DFT results

- clean (110) surface of InP, etch step (*P)2(*PF)InF → the surface without it + InF(g) (InF leaving; once the site has reacted with 1 F2), periodic surface cell, 1.47 nm² in area: r2SCAN+rVV10 (remark: the saddle covers only part of the step) atomic charge of the reacting In atom at the transition state from Bader analysis 1.05 e